DFT results

Formula & Symmetry & Case & expt. & Functional & Remark & CBM effective mass [mₑ] \\
\hline
B4SbP3 & P-43m, No. 215 & biaxially strained by +3% in the (110) plane & - & PBE & - & 0.33 \\
RbMg2AsSe & I-4m2, No. 119 & - & - & PBE & - & 0.14 \\
h-BN & - & -1.5% axial strain in the [0001] direction & - & LDA & - & 0.49 \\
rhombohedral KNbO3 & R3m, No. 160 & - & - & r2SCAN & - & 0.78 \\
TiO2-B & - & +2% axial strain in the [010] direction & unstrained TiO2 (anatase, I41/amd): electron mass 1 m_e (approximate) & PBE & - & 2.26 \\
Cs2Se & P63/mmc, No. 194 & - & - & LDA & - & 0.25 \\
MgCd2ZnSe4 & I-4 & -2.4% biaxial strain in the (001) plane & - & PBE & - & 0.11 \\
Al4SbAs3 & P-43m & - & - & TPSS & - & 0.17 \\
PbCaO2 & P-6m2, No. 187 & - & - & r2SCAN+D3(BJ) & - & 0.98 \\
Mg2MnSe3 & C2/m & - & - & LDA & doubtful & 0.28 \\
Cs4SnS4 & P-43m, No. 215 & - & - & PBE & - & 0.57 \\
AgScO2 & I41/amd & - & - & r2SCAN & - & 0.38 \\
LiCuIBr & R3m & - & - & LDA & - & 0.22 \\
MgGe2TeO6 & Fm-3m & - & - & PBE & - & 0.34 \\
Ag2VNbO6 & R3, No. 146 & - & - & PBE & doubtful & 1.75 \\
InGaAl4P6 & C222, No. 21 & +0.75% axial strain in the [010] direction & - & PBEsol & doubtful & 0.36 \\
Sc2GeSiO7 & Cm, No. 8 & - & - & optB88-vdW & - & 2.30 \\
MgCoO2 & Ama2 & - & - & PBE & doubtful & 2.59 \\
CsKMgSe2 & P-4m2, No. 115 & - & - & LDA & - & 0.29 \\
Ba2ZrTiO6 & P4/mmm, No. 123 & (001) plane strained biaxially by +3%, remaining dimensions unchanged & - & PBEsol & doubtful & 0.72 \\
vacancy-ordered double perovskite Cs2TeCl6 & - & -1.5% axial strain in the [110] direction & - & LDA & doubtful & 0.48 \\
tetragonal SrZrO3 & I4/mcm, No. 140 & - & - & r2SCAN & - & 0.69 \\
LiBiZr2Se6 & Pmm2, No. 25 & at 2 GPa & - & PBEsol & doubtful: the gap is so narrow that the bands may be inverted & 0.42 \\
GaZnInO4 & R3m, No. 160 & - & GaZnInO4 (amorphous): electron mass 0.34 m_e & PBE & - & 0.17 \\